Computed values

LaRu4P3 in P4/mmm
functional: r2SCAN
absorption of a small sphere in water (400 to 700 nm): 15 μm²/μm³
absorption of a small sphere in water (700 to 1350 nm): 7.2 μm²/μm³

Y2HfP3 in I4/mmm
functional: r2SCAN
absorption of a small sphere in water (400 to 700 nm): 12 μm²/μm³
absorption of a small sphere in water (700 to 1350 nm): 13 μm²/μm³

Sc4SbTe2Se in P2/m
functional: r2SCAN
absorption of a small sphere in water (400 to 700 nm): 16 μm²/μm³
absorption of a small sphere in water (700 to 1350 nm): 13 μm²/μm³

RhZnAl3 in P21/c
functional: r2SCAN
absorption of a small sphere in water (400 to 700 nm): 8.0 μm²/μm³
absorption of a small sphere in water (700 to 1350 nm): 2.8 μm²/μm³

Y3Rh3In2Sn in Amm2
functional: r2SCAN
absorption of a small sphere in water (400 to 700 nm): 16 μm²/μm³
absorption of a small sphere in water (700 to 1350 nm): 6.9 μm²/μm³

Cu3Sn in I4/mmm
functional: r2SCAN
absorption of a small sphere in water (400 to 700 nm): 21 μm²/μm³
absorption of a small sphere in water (700 to 1350 nm): 2.6 μm²/μm³

GdZrSb in I4/mmm
functional: r²SCAN+rVV10
absorption of a small sphere in water (400 to 700 nm): 17 μm²/μm³
absorption of a small sphere in water (700 to 1350 nm): 7.4 μm²/μm³

Y3Mg3Ag2 in P-62m
functional: r2SCAN
absorption of a small sphere in water (400 to 700 nm): 28 μm²/μm³
absorption of a small sphere in water (700 to 1350 nm): 5.9 μm²/μm³

BaCa4Au5 in P4/mmm
functional: r2SCAN
absorption of a small sphere in water (400 to 700 nm): 34 μm²/μm³
absorption of a small sphere in water (700 to 1350 nm): 6.2 μm²/μm³

Pd2PtB in Pmmn
functional: r2SCAN
absorption of a small sphere in water (400 to 700 nm): 19 μm²/μm³
absorption of a small sphere in water (700 to 1350 nm): 4.3 μm²/μm³

Y2ZrTe4 in C2/m
functional: r²SCAN+rVV10
absorption of a small sphere in water (400 to 700 nm): 11 μm²/μm³
absorption of a small sphere in water (700 to 1350 nm): 6.7 μm²/μm³

La2Rh3IrP4 in P-4m2
functional: r2SCAN
absorption of a small sphere in water (400 to 700 nm): 15 μm²/μm³
absorption of a small sphere in water (700 to 1350 nm): 6.2 μm²/μm³

TmCd3 in Cmcm
functional: r2SCAN
absorption of a small sphere in water (400 to 700 nm): 18 μm²/μm³
absorption of a small sphere in water (700 to 1350 nm): 5.0 μm²/μm³

Sr2Al7Ge in P4mm
functional: r2SCAN
absorption of a small sphere in water (400 to 700 nm): 11 μm²/μm³
absorption of a small sphere in water (700 to 1350 nm): 4.5 μm²/μm³

Pd2Pt9Sb in P4/mmm
functional: r2SCAN
absorption of a small sphere in water (400 to 700 nm): 13 μm²/μm³
absorption of a small sphere in water (700 to 1350 nm): 2.7 μm²/μm³

Y6Si2BiTe3 in C2/m
functional: r²SCAN+rVV10
absorption of a small sphere in water (400 to 700 nm): 13 μm²/μm³
absorption of a small sphere in water (700 to 1350 nm): 3.9 μm²/μm³

Rh2PdSb in I4/mmm
functional: r2SCAN
absorption of a small sphere in water (400 to 700 nm): 17 μm²/μm³
absorption of a small sphere in water (700 to 1350 nm): 4.3 μm²/μm³

ordered Hf0.5Ti0.5N in P4/mmm
functional: r2SCAN
absorption of a small sphere in water (400 to 700 nm): 53 μm²/μm³
absorption of a small sphere in water (700 to 1350 nm): 1.7 μm²/μm³

Ta4Ir5In in Pmmm
functional: r2SCAN
absorption of a small sphere in water (400 to 700 nm): 9.9 μm²/μm³
absorption of a small sphere in water (700 to 1350 nm): 6.8 μm²/μm³

Ca3In3Ga8 in Immm
functional: r2SCAN
absorption of a small sphere in water (400 to 700 nm): 9.9 μm²/μm³
absorption of a small sphere in water (700 to 1350 nm): 4.3 μm²/μm³

TiFeCuGa in F-43m
functional: r2SCAN
absorption of a small sphere in water (400 to 700 nm): 12 μm²/μm³
absorption of a small sphere in water (700 to 1350 nm): 6.2 μm²/μm³

ZrFe4B2 in P42/mnm
functional: r2SCAN
absorption of a small sphere in water (400 to 700 nm): 15 μm²/μm³
absorption of a small sphere in water (700 to 1350 nm): 4.6 μm²/μm³

CaAgZn in Ima2
functional: r2SCAN
absorption of a small sphere in water (400 to 700 nm): 26 μm²/μm³
absorption of a small sphere in water (700 to 1350 nm): 4.4 μm²/μm³

ScPtAl in Pnma
functional: r2SCAN
absorption of a small sphere in water (400 to 700 nm): 18 μm²/μm³
absorption of a small sphere in water (700 to 1350 nm): 5.7 μm²/μm³